Calculated properties

The (10-10) surface of Ti3Co2Ga3 intermetallic (P-62m) (17.1-Å-thick slab) was studied in PBEsol, where its N(E) within ~0.2 eV of EF equals 0.705 states/eV per atom.